{"compound": "near-interfacial oxygen vacancy in the Al2O3/Al0.25Ga0.75N(0001) system", "system": "a-Al2O3/Al0.25Ga0.75N(0001) Ga-face, interface 1, 0.8 Å into the a-Al2O3", "method": "HSE06", "remark": "one site in one model; a metastable level; this method missed its lab check", "transition level above valence band of Al0.25Ga0.75N (+1/0) [eV]": 2.32}
{"compound": "the reaction cyclo[C(O)CH2CHCHCHCHCH2CH]* → cyclo[C(O)CH2CHCHCHCHCHCH]* + H* on Cu(111)", "method": "rev-vdW-DF2", "C-H distance in the transition state (breaking bond) [Å]": 1.62, "magnitude of the transition state's imaginary frequency (rigid slab) [cm-1]": 1123, "net Bader charge on the adsorbate in the transition state [e]": -0.80, "zero-point correction to the forward barrier [eV]": -0.19}
{"compound": "amorphous InGaZnO4", "system": "O atom (bonded to 2 In and 1 Ga at 1.85 to 2.17 Å), defect-free, quenched sample 5", "method": "HSE06 on r2SCAN geometries", "remark": "such values missed their lab check; a learned potential made the glass", "quadrupole coupling C_Q of ¹⁷O [MHz]": 5.26}
{"compound": "gaseous AsCl2(OEt)", "system": "name: dichloro(ethoxy)arsine", "method": "ωB97M-V//ωB97X-D3(BJ)", "remark": "not checked against measurements", "vertical ionization energy [eV]": 10.59, "adiabatic electron affinity [eV]": 1.34, "anion vertical detachment energy [eV]": 3.37}
{"compound": "silicon (100) surface (2×1) whose dimers each carry one hydrogen atom and one OH group, with all the groups on the same side of the row", "system": "Al atom (bonded to 3 C, and to O of the surface) of intact adsorbed AlEt3, surface coverage 0.85 nm⁻²", "method": "PBEsol ΔSCF on r2SCAN+rVV10 geometries", "remark": "its lab check passed, but had no case like this; its calibration, in a metal, may not carry over", "core-level Al 2p3/2 binding energy (from the vacuum level of the adsorbate-free surface, calibrated to one measured line) [eV]": 76.43}
{"compound": "CH2OH on Al/Co-terminated CoAl(110)", "method": "rev-vdW-DF2", "O-H bond length within the adsorbate [Å]": 0.98}
{"compound": "V_O defect in amorphous In-Ga-Zn oxide, In/Ga/Zn = 4/2/3", "method": "DD-PBE0", "remark": "a learned potential made the glass; not checked against measurements; leaves out sites that trap nothing; some of its traps are shallow in r2SCAN, and may ionise in a larger cell", "standard deviation over sites of the transition level (+2/0) [eV]": 0.39, "standard deviation over sites of the transition level (+2/0, after any downhill hop at each charge) [eV]": 0.31, "standard deviation over sites of the transition level (+2/0, with both charges kept at one site) [eV]": 0.27}
{"compound": "an isolated pair of neutral Se and Mo atoms", "system": "lowest electronic state found, relative to the separate atoms", "method": "scalar-relativistic Hartree-Fock", "remark": "not checked against measurements", "interaction energy (1.3 Å apart) [eV]": 51.14, "interaction energy (1.4 Å apart) [eV]": 33.32, "interaction energy (1.5 Å apart) [eV]": 21.55, "interaction energy (1.6 Å apart) [eV]": 13.68, "interaction energy (1.8 Å apart) [eV]": 4.861, "interaction energy (2 Å apart) [eV]": 1.071}
{"compound": "amorphous gallium zinc oxide (1:5 Ga:Zn) with one O replaced by F", "system": "O site, d(O–Zn) = 1.90, 1.95, 1.99, 2.06 Å in the pristine structure", "method": "HSE06", "remark": "a learned potential made the glass; not checked against measurements; one site in one model", "reaction energy of filling the O vacancy (negative if favourable) (from ½F2, charge 0 when empty and +1 when filled, Fermi level at the conduction band minimum) [eV]": -3.94, "reaction energy of filling the O vacancy (negative if favourable) (from ½F2, charge +2 when empty and +1 when filled, Fermi level at the conduction band minimum) [eV]": -4.56}
{"compound": "In-Ga-Zn oxide (amorphous, 3:1:1 metal atomic ratio)", "system": "metal with a share of the trapped electrons at interstitial H (charge -1; with two electrons trapped on metals)", "method": "LAK on r2SCAN geometries", "remark": "such values missed their lab check, which had only other elements; a learned potential made the glass; most sites may ionize in a larger cell; most sites include a lasting rearrangement of the glass; most sites are probably less stable than at charge +1", "size of the quadrupole coupling C_Q of ¹¹⁵In (mean over the 5 sites where it's bonded to 5 O) [MHz]": 184}
{"compound": "the reaction cyclo[CH2CH2CHCHCH]* → CpH* + H* on Mo(110)", "method": "r2SCAN+rVV10//rev-vdW-DF2", "remark": "not checked against measurements", "reaction energy (each species adsorbed separately) [eV]": -0.70}
{"compound": "AlN in non-crystalline form", "system": "reaction Al-N + HBr → Al-Br + H-N of one molecule with one Al-N bond, at one 1.86 Å bond picked for a low transition state, with the attacked Al bonded to 4 N, and the leaving N to 4 Al at angles of 86°, 107° and 162° to the bond, in the product", "method": "r2SCAN+rVV10", "remark": "a learned potential made the glass; other bonds change too; the molecule falls apart with no barrier; the attacked bond doesn't fully break", "distance from the attacked Al to the leaving N [Å]": 2.03, "distance from the attacked Al to the molecule's Br [Å]": 2.57, "distance from the molecule's Br to the transferred H [Å]": 2.28, "distance from the leaving N to the transferred H [Å]": 1.04}